DFT (PBEsol) predicts that YScNb$_{3}$C$_{4}$ (space group Cm) (under biaxial strain of +2.4% in the (001) plane) has a N(E) within ~0.2 eV of E$_{F}$ of 0.383 states/eV per atom, an E$_{strain}$ of 20.49 meV per atom and a mean biaxial stress (tension positive) of 9.868 GPa.
DFT (PBEsol) gives VWO5 (space group Cm) a N(E) within ~0.2 eV of E$_{F}$ of 0.322 states/eV per atom, a spin polarisation near the Fermi level of 86.41 % and a maximum spin magnetic moment on a single atom of 0.699 μB.
HSE06 hybrid DFT gives CsKWBr6 (space group F-43m) (remark: doubtful: a missing or small moment may come from starting with too little spin, or none) a N(E) within ~0.2 eV of E$_{F}$ of 1.057 states/eV per atom.
rev-vdW-DF2 gives Ta2SiGe (space group Pmmm) a N(E) within ~0.2 eV of E$_{F}$ of 0.428 states/eV per atom and a ⟨v$_{F}$⟩ of 8.009 10⁵ m/s.
rev-vdW-DF2 predicts that ReW₂S₄Te₂ (space group No. 156) has a N(E) within ~0.2 eV of E$_{F}$ of 0.248 states/eV per atom.
DFT-LDA gives Ag$_{4}$Pb (space group R$\bar{3}$m) a N(E) within ~0.2 eV of E$_{F}$ of 0.269 states/eV per atom.
DFT (PBEsol) gives HfAu$_{2}$ (space group I4/mmm) (pressure: 9 GPa) a N(E) within ~0.2 eV of E$_{F}$ of 0.448 states/eV per atom and a ⟨v$_{F}$⟩ of 2.992 10⁵ m/s.
r2SCAN meta-GGA gives Hf$_{3}$Pt$_{2}$CoAl$_{3}$ (space group P$\bar{6}$2m) a N(E) within ~0.2 eV of E$_{F}$ of 0.498 states/eV per atom.
DFT (PBEsol) predicts that Mg$_{2}$Zr$_{2}$PdPtIn$_{2}$ (space group P$\bar{4}$m2) has a N(E) within ~0.2 eV of E$_{F}$ of 0.369 states/eV per atom.
BEEF-vdW gives Sc$_{3}$Ni$_{2}$Hg (space group P4/mmm) a N(E) within ~0.2 eV of E$_{F}$ of 0.743 states/eV per atom.
DFT (PBEsol) gives HfPtIn (space group P$\bar{6}$2m) a N(E) within ~0.2 eV of E$_{F}$ of 0.281 states/eV per atom.
r2SCAN+rVV10 predicts that 1T-VTe$_{2}$ (space group P$\bar{3}$m1) ([0001] axis strained uniaxially by +1%) has a N(E) within ~0.2 eV of E$_{F}$ of 0.719 states/eV per atom, a ⟨v$_{F}$⟩ of 2.443 10⁵ m/s, a spin polarisation near the Fermi level of 73.48 %, a maximum spin magnetic moment on a single atom of 1.614 μB, an E$_{strain}$ of 0.171 meV per atom and a uniaxial tensile stress (negative in compression) of 0.225 GPa.
HSE06 hybrid DFT predicts that MnGa2Al6 (space group P-62m) (+2% uniaxial strain along [0001]) (remark: doubtful) has a N(E) within ~0.2 eV of E$_{F}$ of 0.272 states/eV per atom.
r2SCAN meta-GGA gives TiP (space group Fm-3m) a N(E) within ~0.2 eV of E$_{F}$ of 0.642 states/eV per atom, a ⟨v$_{F}$⟩ of 5.370 10⁵ m/s, a Hill-averaged shear modulus G$_{H}$ of 89.14 GPa, an aggregate Young's modulus Y (VRH) of 221.5 GPa, an elastic tensor component C$_{11}$ of 333.6 GPa and an elastic tensor component C$_{12}$ of 48.08 GPa.
DFT-LDA predicts that Li$_{3}$SbSe$_{4}$ (space group I4/mmm) has a N(E) within ~0.2 eV of E$_{F}$ of 0.701 states/eV per atom.
DFT (PBEsol) gives RbIrSbO$_{6}$ (space group P312) (shear strain of +1.8% between the [11$\bar{2}$0] and [0001] directions) a N(E) within ~0.2 eV of E$_{F}$ of 0.654 states/eV per atom, a spin polarisation near the Fermi level of 35.97 % and a maximum spin magnetic moment on a single atom of 0.758 μB.
r2SCAN meta-GGA predicts that PbCd$_{4}$Te$_{5}$ (space group I4/mmm) (remark: doubtful) has a N(E) within ~0.2 eV of E$_{F}$ of 0.327 states/eV per atom.
DFT (PBEsol) gives Ti$_{4}$C$_{5}$ (space group I4/m) (in the Ti$_{4}$N$_{5}$ lattice) a N(E) within ~0.2 eV of E$_{F}$ of 0.359 states/eV per atom.
SCAN gives Zr$_{2}$Ta$_{2}$NbNi (space group C2/m) (remark: doubtful: the average over energy may be far from the value at the Fermi level itself, and can even change the other way) a N(E) within ~0.2 eV of E$_{F}$ of 0.924 states/eV per atom.
HSEsol+SOC gives Au$_{4}$Ag$_{2}$In$_{3}$ (space group C2/m) a N(E) within ~0.2 eV of E$_{F}$ of 0.252 states/eV per atom.
DFT (PBEsol) predicts that CuO (space group Cmce) (+1% uniaxial strain along [100]) has a N(E) within ~0.2 eV of E$_{F}$ of 0.775 states/eV per atom, an E$_{strain}$ of 0.726 meV per atom and a uniaxial tensile stress (negative in compression) of 1.949 GPa.
DFT (PBEsol) gives PtGa (space group Pm-3m) (on the lattice of PtAl) a N(E) within ~0.2 eV of E$_{F}$ of 0.395 states/eV per atom and a ⟨v$_{F}$⟩ of 7.946 10⁵ m/s.
DFT (PBEsol) gives Pd$_{3}$Co$_{7}$ (space group C2/m) a N(E) within ~0.2 eV of E$_{F}$ of 1.034 states/eV per atom, a spin polarisation near the Fermi level of -72.68 % and a maximum spin magnetic moment on a single atom of 1.819 μB.
MN15-L predicts that Si (space group I4/mmm) has a N(E) within ~0.2 eV of E$_{F}$ of 0.380 states/eV per atom.
vdW-DF2 predicts that Pt2S3 (space group R-3m) has a N(E) within ~0.2 eV of E$_{F}$ of 0.222 states/eV per atom.
r2SCAN meta-GGA predicts that IrCo$_{3}$ (space group Imm2) (+1.6% biaxial strain parallel to (001), zero out-of-plane strain) has a N(E) within ~0.2 eV of E$_{F}$ of 0.869 states/eV per atom, a ⟨v$_{F}$⟩ of 3.262 10⁵ m/s, a spin polarisation near the Fermi level of -41.62 % and a maximum spin magnetic moment on a single atom of 1.911 μB.
SG4 predicts that Ti$_{6}$AgAu (space group Pm$\bar{3}$) has a N(E) within ~0.2 eV of E$_{F}$ of 1.066 states/eV per atom.
DFT (PBEsol) predicts that Yb3PbC (space group Pm-3m) (remark: doubtful: two programs disagree under PBEsol) has a N(E) within ~0.2 eV of E$_{F}$ of 1.426 states/eV per atom.
HSE03 predicts that NbPt$_{6}$Ga (space group P4/mmm) has a N(E) within ~0.2 eV of E$_{F}$ of 0.163 states/eV per atom.
OFR2 gives Ti2RuC (space group P63/mmc) a N(E) within ~0.2 eV of E$_{F}$ of 0.725 states/eV per atom.
mBEEF predicts that VRuCoNi (space group Pmmm) (remark: doubtful) has a N(E) within ~0.2 eV of E$_{F}$ of 0.567 states/eV per atom, a ⟨v$_{F}$⟩ of 3.984 10⁵ m/s, a spin polarisation near the Fermi level of -15.75 % and a maximum spin magnetic moment on a single atom of 1.520 μB.
DFT (PBEsol) predicts that CeYNi$_{2}$Bi$_{2}$ (space group P$\bar{4}$m2) (remark: doubtful) has a N(E) within ~0.2 eV of E$_{F}$ of 1.312 states/eV per atom.